the reaction CoI2* → CoI* + I* on Co(0001) by optB88-vdW//rev-vdW-DF2 (remark: this method puts whole depositions too far uphill) → reaction energy with each species adsorbed separately 0.05 eV
reaction [Sb(OH)<sub>3</sub>] + HF ⇌ [SbF(OH)<sub>2</sub>(H<sub>2</sub>O)] in aqueous solution by ωB97M-V/SMD//B3LYP-D4 with 12 explicit outer waters (remark: not checked against measurements, and ωB97M-V/SMD's mean absolute error on binding constants is 1.8 log units) → base-10 logarithm of the equilibrium constant at 25 °C 4.0, standard reaction free energy ΔG° at 25 °C -22.8 kJ mol⁻¹
hydroxylated α-Al2O3(0001), with 15.3 bridging OH per nm², surface O atom (bonded to H and 2 Al, and to Al of the adsorbate; donating 2 H bonds to O; level with the adsorbate-free surface's top heavy atom) beside intact adsorbed AlMe, coverage 0.73 per nm² by r2SCAN on r2SCAN+rVV10 geometries (remark: at best metastable, as a reacted form is lower; a bond of the surface opens) → ground-state QTAIM charge of O -1.58 e, QTAIM charge of O in the presence of the core hole, including the hole's charge -0.99 e
aqueous [Zn(C3H4N2)(OH)(H2O)3]⁺, trigonal bipyramidal, singlet, ligand bound by 1 ring N, protonated at ring N; ligand, in any protonation state: imidazole by B3LYP-D4/C-PCM with no outer waters → O–H bond length of the H with the most positive partial charge 0.971 Å, ZPE 415.2 kJ mol⁻¹, CN(Zn) 5
gaseous ZnH(OH), name: hydrido(hydroxo)zinc by binary-encounter-Bethe (BEB) theory on Hartree-Fock orbitals with an ωB97M-V threshold (remark: not checked against measurements) → electron-impact ionisation rate coefficient for Maxwellian electrons at kT = 2 eV 9.5e-17 m³/s, electron-impact ionisation rate coefficient for Maxwellian electrons at kT = 3 eV 8.7e-16 m³/s, electron-impact ionisation rate coefficient for Maxwellian electrons at kT = 5 eV 6e-15 m³/s, electron-impact ionisation rate coefficient for Maxwellian electrons at kT = 10 eV 3.2e-14 m³/s
TaN(100) (cubic, clean, distorted), surface N atom (bonded to 3 Ta, and to Hf of the adsorbate; 0.7 Å above the adsorbate-free surface's top heavy atom) beside intact adsorbed HfCp(NMe2)3, adsorbed at an areal density of 0.65/nm² by r2SCAN ΔSCF on r2SCAN+rVV10 geometries (remark: its lab check passed, but had no case like this; the thin slab distorts; the surface is metastable, as it has a lower form; the slab is probably too thin, so it may be 0.4 eV off; a bond of the surface opens) → N 1s core-level binding energy (CLBE, Fermi-level reference, aligned to one measured peak) 396.59 eV, binding energy offset of the nitrogen 1s photoemission peak from the substrate's own peak -1.83 eV, N 1s initial-state shift vs. the substrate line -1.89 eV, final-state component of the N 1s CLS (referenced to the substrate line) 0.06 eV
amorphous In-Ga oxide (In:Ga = 3:1), O atom (of a hydroxyl; neighbours Ga at 1.91 Å (which has 5 O), Ga at 1.95 Å (5 O); H at 0.978 Å; 0.98 Å from the defect) at interstitial H (charge +1; as a hydroxyl; nearest metals Ga at 2.4 Å, In at 2.5 Å, Ga at 2.5 Å, In at 2.6 Å and In at 3.3 Å) by r2SCAN with a full core hole (remark: such values missed their lab check; a learned potential made the glass) → oxygen K-edge absorption threshold shift ΔE relative to the same atom in the absence of the defect 2.07 eV, E<sub>centroid</sub>(with defect) − E<sub>centroid</sub>(without defect) for the same atom's O K-edge absorption 1.12 eV
gas-phase reaction Ru3(CO)12 → Ru3(CO)11 + CO by a collision-limit estimate on r2SCAN-D4//PBE0-D3(BJ) with Lindemann falloff (remark: not checked against measurements) → log10 of the upper limit to the rate constant in s⁻¹ at 300 °C in 100 Pa of N<sub>2</sub> 4.1
SiH<sub>3</sub>CH<sub>2</sub>CHCH<sub>2</sub> on the Co/Si-terminated (100) surface of CoSi by r2SCAN+rVV10//rev-vdW-DF2 (remark: the same calculation in rev-vdW-DF2 missed its lab check; some starts fell apart, so it may be short-lived; the slab's lower magnetic state isn't used) → ΔE<sub>ads</sub> (negative for stable adsorption) -2.53 eV, formation energy referenced to gas-phase CH<sub>4</sub>, SiH<sub>4</sub> and H<sub>2</sub> 0.88 eV
CoSi<sub>2</sub> in Fm-3m, #225, random substitution of silicon by phosphorus, defect-to-lattice-site ratio 12.1:100, corresponding to 18% of the silicon positions by DFT-PBEsol → electronic density of states at the Fermi energy, N(E<sub>F</sub>) 0.29 states/(eV atom)
isolated neutral Pt–Bi atom pair, lowest state found, E(AB) − E(A) − E(B) by scalar-relativistic LDA (remark: not checked against measurements; lacks spin-orbit coupling, which matters here) → E<sub>int</sub> at R = 1.2 Å 160.9 eV, E<sub>int</sub> at R = 1.3 Å 103.5 eV, E<sub>int</sub> at R = 1.4 Å 65.63 eV, E<sub>int</sub> at R = 1.5 Å 40.45 eV, E<sub>int</sub> at R = 1.6 Å 23.77 eV, E<sub>int</sub> at R = 1.8 Å 5.870 eV
H-passivated Si(110) with a single H bonded to every outermost Si atom, reaction Si-H* + SiMe3(NMe2) → Si-SiMe3* + HNMe2 (SiMe3(NMe2) = (dimethylamino)trimethylsilane), simulation cell cross-section 1.25 nm² by optB88-vdW//r2SCAN+rVV10 (remark: not checked against measurements) → ΔE<sub>rxn</sub> (separated reactants → adsorbed products) -0.14 eV, ΔE<sub>rxn</sub> (separated reactants → separated products) 0.29 eV, energy cost of desorbing the volatile by-product 0.43 eV
the reaction IrHCl2* + H* → IrCl2* + H2* on Ir(111) by r2SCAN+rVV10//rev-vdW-DF2 (remark: the same calculation in rev-vdW-DF2 missed its lab check; only an estimate, as no saddle converged) → ΔE‡ from the separately adsorbed reactants 1.63 eV
nitrided SiO<sub>2</sub>/4H-SiC (polar faces), C atom (bonded to 4 Si at 1.82 to 2.01 Å; 1.8 Å from the defect's centre; 1.2 Å into the 4H-SiC from the interface at the Si face (0001) of 4H-SiC) at a Si dangling bond (backed by three C) (charge +1; 1.1 Å into the 4H-SiC from the interface at the Si face (0001) of 4H-SiC) in a stack by PBEsol ΔSCF on HSE06 geometries (remark: atoms' shifts narrowly missed their lab check; one small model of the interface) → C 1s XPS chemical shift from the mean binding energy in the defect-free 4H-SiC interior 1.14 eV, initial-state component of the C 1s binding-energy shift, referenced to the average peak position inside pristine 4H-SiC 1.18 eV, C 1s CLS, final-state part (ref. mean line inside defect-free 4H-SiC) -0.04 eV
amorphous InGaZnO_x (In/Ga/Zn molar ratio 1/2/1), Ga atom (bonded to 4 O; to 5 O without the defect; 3.85 Å from the defect) at an O vacancy (charge +2; the missing O was bonded to 1 In, 2 Ga and 1 Zn; nearest metals Ga at 2.4 Å, Zn at 2.5 Å, In at 2.5 Å, Ga at 2.8 Å and Ga at 3.6 Å) by LAK on r2SCAN geometries (remark: such values missed their lab check; a learned potential made the glass) → ⁷¹Ga quadrupolar coupling constant C_Q -15.4 MHz
amorphous InGaZnO_x (In/Ga/Zn molar ratio 10/1/1), In atom (bonded to 5 O; 3.70 Å from the defect) at interstitial H (charge -1; as a hydroxyl; nearest metals In at 2.4 Å, In at 2.5 Å, In at 2.6 Å, In at 2.9 Å and In at 3.1 Å) by LAK on r2SCAN geometries (remark: such values missed their lab check, which had only other elements; a learned potential made the glass; it may ionize in a larger cell; metals trap two of the electrons, and in HSE06 such forms are almost never as stable as charge +1) → C_Q(¹¹⁵In) 128 MHz
acetone adsorbed on amorphous SiO2 with 2.1 OSiMe3 and 2.1 OH per nm², intact molecule, surface coverage 0.69 nm^-2 by r2SCAN+rVV10 (remark: distant slab atoms move, so it may depend on the cell's size; one small patch, and a learned potential made the glass; the surface is metastable, as it has a lower form; at best metastable, as a reacted form is lower in r2SCAN+rVV10) → deformation energy of the substrate 0.23 eV, adsorbate contribution to the deformation energy 0.03 eV, interaction energy of adsorbate and substrate frozen in their adsorbed geometries -0.97 eV, E<sub>ads</sub>,nl (nonlocal dispersion part of the adsorption energy) -0.30 eV
clean (0001) surface of ruthenium, reaction RuO4 → RuO3* + O* at a full inhibitor layer of 1,3-dimethylimidazol-2-ylidene (bound by IMe → C5H7N2* + ½ H2; 3.8 per nm²), simulation cell cross-section 1.57 nm² by rev-vdW-DF2//r2SCAN+rVV10 (remark: not checked against measurements; the inhibitors move aside, over an unknown barrier) → ΔE<sub>rxn</sub> (separated reactants → adsorbed products) -2.34 eV
gaseous AsCl2, name: arsenic dichloride by ωB97M-V//ωB97X-D3(BJ) (remark: not checked against measurements; a ground state's spin is unsure) → adiabatic electron affinity (AEA) 1.76 eV, VDE of the anion 1.92 eV
gas-phase dissociative electron attachment e⁻ + c-C4H6F2 → C4H5F2⁻ (SMILES FC1(F)[CH]CC1) + H, parent molecule: 1,1-difluorocyclobutane by ωB97M-V//ωB97X-D3(BJ) (remark: not checked against measurements) → 0 K thermochemical threshold energy 3.21 eV
hydroxylated monoclinic HfO<sub>2</sub>(-111) surface (2.3 terminal OH/nm², 2.3 bridging OH/nm²), surface Hf atom (bonded to 6 O and H, and to C of the adsorbate; 1.6 Å below the adsorbate-free surface's top heavy atom) beside intact adsorbed ZnEt2, adsorbed at an areal density of 0.76/nm² by r2SCAN on r2SCAN+rVV10 geometries → ground-state QTAIM charge of Hf 2.62 e, QTAIM charge of Hf in the presence of the core hole, including the hole's charge 2.71 e
the Cu vacancy on Al-terminated C2/m CuAl(110), ideal cut, lowest-energy termination, cell with β = 125° by RPBE + transition-state theory with r2SCAN vibrations (remark: the same calculation in r2SCAN missed its lab check on pure metals' adatoms; its lowest form is Al vacancy plus Al on Cu's site; a lower path may exist; a lower form of the defect may exist; may depend on the cell's size; this ideal face wouldn't be stable in equilibrium; the path runs obliquely to this direction) → log10 of the in-plane defect diffusivity perpendicular to [1-10] in cm²/s at 300 °C -11.4
monoclinic Ga<sub>2</sub>O<sub>3</sub>, (V<sub>O</sub> + N<sub>O</sub>) complex, charge 0, spin 1/2, on the O site with 3 Ga at a mean 1.91 Å and the O site with 4 Ga at a mean 2.01 Å, about Cs symmetry, nucleus: O with 3 Ga at 1.84 to 1.94 Å, 3.48 Å from the atom with the most spin, mean of 2 alike by DFT-HSE06 (remark: this charge is never the stable one) → p contribution to the site's PAW-sphere spin magnetisation 0.005 electrons
gas-phase ion-pair formation e⁻ + InCl(NMe2)2 → InCl(NMe2)⁺ (as loosely held pieces) + NMe2⁻ + e⁻ by ωB97M-V//ωB97X-D3(BJ) (remark: not checked against measurements) → 0 K thermochemical threshold energy 7.06 eV
bare Rh(111), O atom (in C4MoO4; bonded to C; O-C 1.14 Å; one of 2 alike) of reacted Mo(CO)6 (split into C4MoO4 (on Rh) and 2 × CO (on Rh)), coverage 1.01 per nm² by RPBE ΔSCF on r2SCAN+rVV10 geometries (remark: not checked against measurements; other products may be lower; a charge-transfer final state, so the main line may lie higher) → O 1s binding energy plus the adsorbate-free surface's work function, minus the 1s binding energy of O bonded to C in gaseous hexacarbonylmolybdenum -3.05 eV
second intermediate in the aqueous cleavage of the Y-O bond of Y(OH)2(H2O)-OSi(OH)3 (a cluster model of a silicate of Y) by HF with H3O⁺, 3 further explicit waters, etchant at 1 mol/L, its parts already together, a path on which the metal first binds the new group; at this point: with the bond whole and a new group other than water on the metal by ωB97M-V/SMD//B3LYP-D4 → Y(central)–O(leaving) Wiberg index 0.28, IAO-derived charge of the yttrium center 1.60 e, partial charge on the leaving oxygen from intrinsic atomic orbital analysis -0.87 e, Wiberg bond order (WBO) of the new yttrium–fluorine bond 0.67
gas-phase ion-pair formation e⁻ + SiMeI → SiMe⁺ + I⁻ + e⁻ by r2SCAN-D4//ωB97X-D3(BJ) (remark: not checked against measurements) → 0 K thermochemical threshold energy 7.25 eV
AlSb in F-43m, Ge on Sb's site by r2SCAN+rVV10 with HSE06 band edges (remark: this method missed its lab check) → highest thermodynamically stable charge state 0.00 e, lowest stable defect charge state -1 e
adsorbed AlH(CH<sub>3</sub>)<sub>2</sub> on Al-terminated RuAl(100) carrying 22.3 pre-adsorbed Ru per nm², cell cross-section 1.07 nm^2 by rev-vdW-DF2 (remark: a bond is so stretched that an adsorbate may be little more than its pieces; the program warned about an electronic state; an adsorbed state may be short-lived; it may split as it lands; the layer is metastable) → shortest adsorbate-to-substrate Al–Ru bond distance 2.46 Å, shortest adsorbate-to-substrate C–Ru bond distance 2.21 Å, shortest adsorbate-to-substrate H–Ru bond distance 1.66 Å, intra-adsorbate Al–C bond length 2.25 Å
BCl<sub>3</sub> on freestanding 1L-MoS<sub>2</sub>, intact molecule, surface coverage 0.72 nm^-2 by RPBE-D3//r2SCAN+rVV10 (remark: not checked against measurements) → binding energy to the surface (negative if bound) -0.38 eV
N<sub>2</sub>O on the bare (10-10) surface of wurtzite ZnO, intact molecule, surface coverage 0.75 nm^-2 by r2SCAN+rVV10 → Bader charge on the adsorbate (net, positive for electron loss) 0.02 e, vacuum level shift upon adsorption -0.32 eV
gaseous TaF4(SH) by PBE0-D3(BJ) → dipole moment 0.94 D, energy of the highest occupied molecular orbital -8.69 eV, calculated H-L gap 5.89 eV, zero-point vibrational energy 48.9 kJ mol⁻¹, standard molar entropy at 298 K 383 J/(mol K), strongest IR band position (harmonic) 645 1/cm